Calculated properties

crystal	space group	case	method	remark	result
Al2O3 on Ga-terminated GaSb(001)	-	O atom (bonded to 3 Al at 1.77 to 1.93 Å; 4.6 Å into the amorphous Al2O3 from the interface) in a stack	r²SCAN ΔSCF on HSE06 geometries	atoms' shifts narrowly missed their lab check; one small model of the interface	core-level O 1s binding-energy shift (relative to the mean line inside the amorphous Al2O3) 0.56 eV
amorphous SiO2 with 4.1 Si-CH3 per nm²	-	one impact of a neutral 35 eV Ar atom, incident along the normal, on a line that passes 0.98 Å from H 1.2 Å above the top and 1.54 Å from H 1.4 Å above the top, slab at 0 K, at the moment of the greatest force on the projectile	RPBE on r²SCAN geometries	not checked against measurements; one trajectory, not a mean; a learned potential made the glass	potential energy (relative to the slab at rest and the projectile far away) 11.70 eV
hexagonal SiC	P6$_3$mc	brittle cleavage parallel to the (10$\bar{1}$4) crystallographic plane, 4H, interlayer spacing 0.16 Å at the cut, complementary Si- and C-terminated faces	r²SCAN	-	traction (at a rigid opening of 0.15 Å) 34.9 GPa; traction (at a rigid opening of 0.3 Å) 57.0 GPa; traction (at a rigid opening of 0.45 Å) 69.3 GPa; traction (at a rigid opening of 0.6 Å) 74.3 GPa; traction (at a rigid opening of 0.68 Å) 74.7 GPa; traction (at a rigid opening of 0.8 Å) 72.8 GPa
Si	-	cadmium substitutional, total magnetization (μB): 1 for q = -1, 0 for q = -2	HISS	such barriers missed their lab check, and real ones can be far lower	classical capture barrier from the configuration-coordinate curves (electron capture at charge -1) 0.08 eV; Marcus capture barrier (electron capture at charge -1) 0.10 eV; Marcus capture barrier (hole capture at charge -2) 1.06 eV
reaction Ni(dmap)2(g) + 5/3 Al(CH3)3(g) → NiAl(s) + 2/3 AlH2(dmap)(g) + 4/3 CH3N(CH3)CH2C(CH3)O(g) + 5 CH3(g)	-	dmap: 1-dimethylamino-2-propoxide	CCSD(T) with measured sublimation enthalpies and rev-vdW-DF2's formation energy of the solid	-	reaction enthalpy at 298 K 7.42 eV
gaseous AsMe2Ph	-	name: dimethyl(phenyl)arsine	binary-encounter-Bethe (BEB) theory on G0W0 levels//ωB97X-D3(BJ)	not checked against measurements	electron energy at the peak of the ionization cross section 68 eV
Si-N bond-breaking reaction in wet etching of silicon nitride by aqueous HF plus H$_3$O⁺ (cluster model Si(NH$_2$)F$_2$-NH$_2$)	-	3 extra explicit H2O, [preassociated etchant] = 1 M, associative mechanism	ωB97M-V/SMD//B3LYP-D4	this method missed its lab check	Gibbs energy of the first transition state relative to the separated reactants (Si-F forms and H transfer, 25 °C) 9.8 kJ/mol
reaction Ru(C6H6)(chd)* → Ru(cyclo[CCHCHCHCHCH])(chd)* + H* on Ru(10-15) precovered with 11.8 H per nm²	-	1.69 nm² cell, chd: 1,3-cyclohexadiene	r²SCAN+rVV10//rev-vdW-DF2	the same calculation in rev-vdW-DF2 missed its lab check on clean surfaces' barriers; an adsorbate's ring lies on the surface, and has nearly left its metal	activation barrier from the adsorbed reactant 0.91 eV
amorphous In-Zn oxide (In:Zn = 1:5)	-	Zn atom (bonded to 4 O at 1.94 to 2.13 Å), defect-free, quenched sample 5	HSE06 on r²SCAN geometries	such values missed their lab check; a learned potential made the glass	quadrupole coupling C_Q of ⁶⁷Zn 26.8 MHz
reaction Hf(N(CH3)2)4(g) + SiH3N(CH3)2(g) → HfSi(s) + HN(CH3)2(g) + 4 CH3NCH2(g) + 3 H2(g)	-	-	optB88-vdW//rev-vdW-DF2	this method missed its lab check, putting depositions too far uphill	electronic reaction energy 5.48 eV; reaction free energy with each gas at 1 bar (200 °C) 1.02 eV; reaction free energy with each gas at 1 bar (300 °C) 0.22 eV; reaction free energy with each gas at 1 bar (400 °C) -0.58 eV
amorphous 3:2:1 indium-gallium-zinc oxide	-	O atom (bonded to 2 In and 2 Ga; 3.98 Å from the defect) at interstitial H (charge -1; as H on metal; nearest metals Ga at 1.7 Å, In at 2.1 Å, In at 2.1 Å, In at 2.9 Å and Ga at 3.2 Å)	HSE06 on r²SCAN geometries	such values missed their lab check; a learned potential made the glass; usually not the lowest form at this charge	quadrupole coupling C_Q of ¹⁷O -3.33 MHz
non-crystalline In-Zn oxide of metal composition In:Zn = 1:2	-	O atom (bonded to 3 In and 1 Zn; to 2 In and 1 Zn without the defect; 2.81 Å from the defect) at an O vacancy (charge +2; the missing O was bonded to 2 In and 1 Zn; nearest metals In at 2.1 Å, Zn at 2.2 Å, In at 2.3 Å, Zn at 2.6 Å and Zn at 3.2 Å)	LAK on r²SCAN geometries	such values missed their lab check; a learned potential made the glass	quadrupole coupling C_Q of ¹⁷O -2.48 MHz
(100)-oriented orthorhombic Hf$_{0.5}$Zr$_{0.5}$O$_2$ on amorphous SiO$_2$	-	O atom (bonded to 1 Zr at 2.05 Å, 2 Hf at 2.08 to 2.20 Å and 1 La at 2.73 Å; bonded to the added La; 2.8 Å into the orthorhombic Hf0.5Zr0.5O2 from the interface) at an O vacancy with 2 La in place of Zr and Hf beside it (charge 0; 0.8 Å into the orthorhombic Hf0.5Zr0.5O2 from the interface) in a stack	r²SCAN ΔSCF on HSE06 geometries	atoms' shifts narrowly missed their lab check; one small model of the interface; the alloy is an ordered stand-in	core-level O 1s binding-energy shift (relative to the same atom without the defect) -0.47 eV
non-crystalline In-Zn oxide of metal composition In:Zn = 1:1	-	O atom (bonded to 1 In and 2 Zn; 2.76 Å from the defect) at interstitial H (charge +1; as a hydroxyl; nearest metals Zn at 2.3 Å, Zn at 2.3 Å, Zn at 2.6 Å, Zn at 2.9 Å and In at 3.0 Å)	LAK on r²SCAN geometries	such values missed their lab check; a learned potential made the glass	quadrupole coupling C_Q of ¹⁷O 4.55 MHz
orthorhombic MoN	Pnma	scandium diffusion via vacancies, replacing molybdenum, paired with a molybdenum vacancy, with b < c < a	RPBE on r²SCAN geometries	the same calculation in r2SCAN missed its lab check; the perfect host can distort, which makes this less sure; a structure wasn't relaxed in its final electronic state	activation energy of diffusion at a fixed vacancy concentration 2.42 eV
cubic TiSrO$_3$	-	iridium atom occupying a strontium lattice site	r²SCAN with HSE06 band edges	a charge may not be stable	zero phonon line (electron capture at charge +2) 1.82 eV; relaxation energy (electron capture at charge +2) 0.66 eV; mean phonon energy (electron capture at charge +2) 76 meV; lower bound on the Huang Rhys factor (electron capture at charge +2) 8.7; classical barrier to nonradiative capture (electron capture at charge +2) 0.51 eV; emission width at 300 K (electron capture at charge +2) 0.56 eV